First-principles data

(1 0 1) BeZnSi2N4 surface (#82) by r2SCAN meta-GGA (remark: may be polar) -> surface energy γ 3.0 J m-2
La3Ge2Cl (C2/m), (10-1) surface by r2SCAN meta-GGA -> surface energy γ 0.6 J m-2
(2 2 -1) BeHg2Te3 surface (#9) by r2SCAN meta-GGA -> surface energy γ 0.3 J m-2
(1 0 1) Bi4Ba10O3 surface (#139) by r2SCAN meta-GGA -> surface energy γ 0.4 J m-2
(21-34) InNaS2 surface (#166) by r2SCAN meta-GGA -> surface energy γ 0.5 J m-2
(0001) CeLi8O6 surface (#148) by r2SCAN meta-GGA -> surface energy γ 0.7 J m-2
(10-12) CrPrTeO6 surface (#163) by r2SCAN+U -> surface energy γ 1.2 J m-2
(1 3 0) In2Te2S surface (#44) by r2SCAN meta-GGA -> surface energy γ 0.3 J m-2
(2 0 -1) Nb5Ta6 surface (#12) by r2SCAN+rVV10 -> surface energy γ 2.9 J m-2
(1 0 2) Au2Mg3Tm surface (#26) by r2SCAN meta-GGA -> surface energy γ 0.9 J m-2
(1 0 0) cubic CdO2 surface (#205) by r2SCAN meta-GGA -> surface energy γ 0.7 J m-2
(1 0 0) CdO surface (#225) by r2SCAN meta-GGA -> surface energy γ 0.8 J m-2 [measured: CdO (Fm-3m): mean surface energy = 0.5 J/m² (rough surface enthalpy from heat of dissolution of powder, heat of solution calorimetry)]
(1 2 1) AuSc3O surface (#74) by r2SCAN meta-GGA -> surface energy γ 1.6 J m-2
(3 1 0) Ga2InY2 surface (#127) by r2SCAN meta-GGA -> surface energy γ 1.2 J m-2
(01-12) Hf3Sc5N8 surface (#166) by r2SCAN meta-GGA -> surface energy γ 1.6 J m-2
(1 3 1) InLa3Te6 surface (#36) by r2SCAN+rVV10 -> surface energy γ 0.6 J m-2
Y2Ag3 (I4/mmm), (110) surface by r2SCAN meta-GGA -> surface energy γ 1.1 J m-2
(3 0 1) CuLaSrS3 surface (#62) by r2SCAN meta-GGA -> surface energy γ 0.7 J m-2
ZnV2O4 (Fd-3m), (311) surface by r2SCAN meta-GGA -> surface energy γ 1.6 J m-2
(1 0 0) CdLa2O4 surface (#227) by r2SCAN meta-GGA (remark: may be polar) -> surface energy γ 0.9 J m-2
(1 0 0) Bi14Cd8Ba11 surface (#12) by r2SCAN meta-GGA (remark: perhaps lowered by a distortion) -> surface energy γ 0.4 J m-2
(1 1 0) AlSiCN surface (#31) by r2SCAN+rVV10 -> surface energy γ 2.7 J m-2
Nb4Fe4Si7 (I4/mmm), (101) surface by r2SCAN meta-GGA -> surface energy γ 2.4 J m-2
(1 1 0) BeCd3S4 surface (#31) by r2SCAN+rVV10 -> surface energy γ 0.6 J m-2